SnCN2 (space group R-3m) by HSE06, on the structure from r2SCAN -> electronic contribution to the relative permittivity at the HSE06 level 7.03
MgHf₄Se₈ (space group No. 166) by r2SCAN, from the Fermi surface -> ⟨ω_p⟩ 3.08 eV